We ran PBEsol on Li2TaNbO6 (R3) and found that its mixing energy relative to LiTaO3 and LiNbO3 in the R3c structure is 1.488 meV per atom.